Computed values

## clean CoSi₂(111) with the surface stacking sequence Si/Co/Si, N atom (bonded to 2 C and Si, and to Si of the surface) of intact adsorbed SiMe3(NMe2), coverage = 0.91/nm2
r²SCAN ΔSCF on r²SCAN+rVV10 geometries results
remark: not checked against measurements
core-level N 1s binding-energy shift (relative to N bonded to 2 C and Si in gaseous SiMe3(NMe2), after adding the adsorbate-free surface's work function): 1.14 eV
initial-state part of the N 1s shift (relative to N bonded to 2 C and Si in gaseous SiMe3(NMe2), after adding the adsorbate-free surface's work function): 3.74 eV
final-state (screening) part of the N 1s shift (relative to N bonded to 2 C and Si in gaseous SiMe3(NMe2), after adding the adsorbate-free surface's work function): -2.60 eV

## bare Mo(110) versus α-cristobalite SiO2(101) with 4.9 single silanols per nm², initial uptake of MoO2Cl2 after the inhibitor (dimethylamino)trimethylsilane (100 Pa; a layer with a one-molecule gap in each cell wherever it stays), precursor supplied at 10 Pa
transition-state theory on rev-vdW-DF2//r²SCAN+rVV10 (no better than guessing on published processes) results
remark: this method missed its lab check on sticking probabilities; first steps on ideal surfaces, not a film's selectivity; this approach missed its lab check on selectivity; uptake on Mo(110) may be too high; uptake on hydroxylated cristobalite may be too high
log10 of the uptake rate on Mo(110) over that on hydroxylated cristobalite (250 °C): 6.9
log10 of the uptake rate on Mo(110) over that on hydroxylated cristobalite (400 °C): 6.5
log10 of the uptake rate on Mo(110) over that on hydroxylated cristobalite (550 °C): 6.2